[CCSD(T)//ωB97X-D3(BJ)] gas-phase reaction HfCpCl3 + SiH3NHSiH3 → Hf(N(SiH3)2)Cl3 + CpH, second reactant: a molecular model of an imide bridge; surface modeled: silicon nitride (remark: not checked against measurements): ΔH_rxn at 298 K = 72.6 kJ mol⁻¹
[harmonic transition-state theory on r2SCAN+rVV10//rev-vdW-DF2] dissociation of adsorbed CHNH to adsorbed CNH and H on Sc/Si-terminated ScSi(010) (unit cell with c < a < b) (remark: the same calculation in rev-vdW-DF2 missed its lab check on barriers): log10(kf/s⁻¹) at 200 °C = 4.3, log10(kf/s⁻¹) at 300 °C = 5.8, log10(kf/s⁻¹) at 400 °C = 6.9, log10 of the site-normalized backward rate constant in s⁻¹ at unit coverages, 300 °C = 5.0
[r2SCAN+rVV10] hydrogenated amorphous silicon (a-Si:H) containing 10% hydrogen (H12Si108 supercell), reaction Si-H + HF → Si-F + H2 of one molecule with one Si-H bond, at one 1.5 Å bond picked as typical, with the attacked Si bonded to H at 1.50, Si at 2.35, Si at 2.36 and Si at 2.36 Å, and the leaving H to 1 Si (remark: this method missed its lab check on reaction energies; a learned potential made the glass; some cells of the glass have a lower form): ΔG_rxn (25 °C, gas-phase byproduct, each gas at 1 bar) = -1.01 eV, ΔG_rxn (400 °C, gas-phase byproduct, each gas at 1 bar) = -0.94 eV, ΔG_rxn (900 °C, gas-phase byproduct, each gas at 1 bar) = -0.86 eV
[r2SCAN meta-GGA] diamond cubic Si (Fd-3m), C on Si's site next to N on Si's site, charge 0, C3v symmetry: average N–Si bond length (3 bonds of the defect N, 64-site supercell, single k-point) = 1.845 Å, average C–Si bond length (3 bonds of the defect C, 64-site supercell, single k-point) = 1.908 Å, total spin moment m_spin = 1 μ_B
[r2SCAN+rVV10//rev-vdW-DF2] dissociation step *CHNH2 → *NH2 + *CH on the (111) facet of Pt (remark: not checked against measurements): ΔE_rxn (species adsorbed separately) = -0.18 eV
[HSE06 + transition-state theory with a kT/h prefactor] an O vacancy near the interface of amorphous SiO2 on amorphous InGaZnO4, 0.3 Å into the amorphous SiO2 from interface 1, total charge +2, reaction: H in the O vacancy + H on a nearby anion → the vacancy + H2 (remark: one path at one site in one model; the H2 is bound to the site; not checked against measurements): log10(k_forward [s⁻¹]), ZPE included, at 125 °C = -10.1, log10(k_forward [s⁻¹]), ZPE included, at 400 °C = -0.4
[PBEsol on r2SCAN geometries] ZrB2 (P6/mmm), Co on Zr's site, rich limits set by the pure elements or spontaneous vacancies, ignoring other compounds (remark: not checked against measurements; may not be converged with the cell's size): defect formation energy of dissolved Co, Zr-rich chemical potentials, bulk Co reference = 4.90 eV, defect formation energy of dissolved Co, B-rich chemical potentials, bulk Co reference = 1.65 eV
[rev-vdW-DF2] reaction AlCpCl2* → AlCl2* + (Cp)* on Al/Ir-terminated IrAl(110): Al–C distance in the transition state, breaking bond = 3.54 Å, ν‡ (magnitude of the imaginary frequency, fixed slab) = 132 1/cm, q_ads(TS), net Bader charge = 0.03 e, E_ZPE(TS) − E_ZPE(IS) = -0.06 eV